Calculated properties

DFT-r2SCAN gives an ordered alloy with tin at a site fraction x = 1/16 on the tungsten sublattice of W (space group #229) (uncharged W$_{15}$Sn ordered cell, symmetry Pm-3m, pulled along [100] under uniaxial stress) a volume change at 15% tensile strain of 4.3 %, a volume change at 17.5% tensile strain of 4.5 % and a volume change at 20% tensile strain of 4.2 %.
DFT-r2SCAN predicts that cubic Ru (space group #225) (under (001)[110] shear, all other stress components relaxed) (remark: past the first instability in r2SCAN) has a relative volume change at 7% shear strain of 0.5 %, a relative volume change at 10.5% shear strain of 1.0 %, a relative volume change at 14% shear strain of 1.7 %, a relative volume change at 17.5% shear strain of 2.6 %, a relative volume change at 21% shear strain of 3.6 % and a relative volume change at 24.5% shear strain of 4.6 %.
DFT-r2SCAN predicts that rhombohedral GeTe (space group #160) (polar rhombohedral structure, in compression along [10-10], other stresses relaxed) (remark: past the first instability in r2SCAN) has a (V − V$_0$)/V$_0$ at 24% strain in compression of 0.8 %.
DFT-r2SCAN predicts that an ordered alloy with selenium at a site fraction x = 1/16 on the germanium sublattice of Ge (space group #227) (charge-neutral Ge$_{15}$Se cell with F$\bar{4}$3m symmetry, sheared on the (111) plane in the [11$\bar{2}$] direction, remaining stresses relaxed to zero) has a relative volume change at 21% shear strain of -2.1 %, a relative volume change at 24.5% shear strain of -2.6 %, a relative volume change at 28% shear strain of -3.4 %, a relative volume change at 31.5% shear strain of -4.0 %, a relative volume change at 35% shear strain of -4.7 % and a relative volume change at 35.9% shear strain of -4.9 %.